{"formula": "H interstitial in amorphous In-Sn-Zn-O (In:Sn:Zn = 1:1:1)", "case": "charge -1 (hydroxyl), O–Zn bond length 1.97 Å, O–In 2.23 and 2.28 Å, H to next O 1.66 Å", "xc": "r²SCAN", "remark": "a learned potential made the glass; this method's wavenumbers just missed their lab check", "harmonic ν(O-H) [cm^-1]": 3028, "O–H bond distance [Å]": 0.998, "Bader charge on H [e]": 0.62}
{"formula": "amorphous indium silicon oxide (In:Si = 14:1 in atomic ratio) with interstitial hydrogen", "case": "in charge state -1, bonded as H–O(In)3 with O–In distances 2.23, 2.23, 2.36 Å, next O 2.14 Å from H", "xc": "r²SCAN", "remark": "a learned potential made the glass; this method's wavenumbers just missed their lab check", "harmonic ν(O-H) [cm^-1]": 3621, "O–H bond distance [Å]": 0.970, "Bader charge on H [e]": 0.58}
{"formula": "amorphous indium magnesium oxide (In:Mg = 5:1 in atomic ratio) with interstitial hydrogen", "case": "charge +1, hydroxyl O bonded to Mg at 2.10 and 2.11 Å and In at 2.21 Å, next O at 1.84 Å from H", "xc": "r²SCAN", "remark": "a learned potential made the glass; this method's wavenumbers just missed their lab check", "harmonic ν(O-H) [cm^-1]": 3498, "O–H bond distance [Å]": 0.975, "Bader charge on H [e]": 0.59}